First-principles data

IrAg7 [Fm-3m], at 9 GPa by HLE17 → density of states within about 0.2 eV of the Fermi level 0.288 states/eV per atom
Y2O2Te [I4/mmm] by DFT-PBEsol → mean electron effective mass 1.96 m_e
C6H14Cl4CoP2 [P21/c] by rVV10 → volume 11.4 Å³/atom
Mn2Fe3Ge [P63/mmc] by HSE12s → computed band gap 0.00 eV
C2H7N3O2 [P-1], +2.4% biaxial strain in the (010) plane, other dimensions held by rVV10 → computed smallest direct gap 3.583 eV
AgPtCuAl5 [P4mm] by rSCAN → computed band gap 0.00 eV
Mo4Pd3Pt [Fmm2] by MACE-MPA-0 (machine-learned potential) → lowest optical phonon at the zone centre (negative if imaginary) 81.75 cm⁻¹
ordered Zr0.75Hf0.25Se0.5Te1.5 [P2/m] by DFT-HSE06 → density of states within about 0.4 eV of the Fermi level 0.113 states/eV per atom